Calculated properties

* Al3InB2N6 (P1): DFT (PBEsol) average volume per atom 9.3 A^3/atom
* ScVNO (R3m), (11-20) surface, 7.5 Å film: DFT (PBE) (remark: doubtful) work function φ 2.39 eV
* 1T-TaS2 (P-3m1), two-dimensional (2D) nanosheet, N = 5 layers: r2SCAN+D3(BJ) mean NN distance 2.464 Å, thickness t measured between outermost atomic centres 26.80 Å, mean spacing of neighbouring layers 5.942 Å
* SnGeSi (P3m1), Tl substitutional on Sn (next to 4 Ge), site fraction 1/8: DFT-LDA (remark: doubtful: it includes the strain energy of another functional's geometry) substitution energy E_sub 0.70 eV